First-principles data

At the PET-OMat-S (machine-learned potential) level, AgRhS2 (R-3m) shows a shear modulus (Hill average) of 22.94 GPa, a Young's modulus (Hill average) of 63.13 GPa, an elastic constant C11 of 116.8 GPa, an elastic constant C12 of 50.13 GPa, an elastic constant C13 of 61.43 GPa and an elastic constant C33 of 223.0 GPa.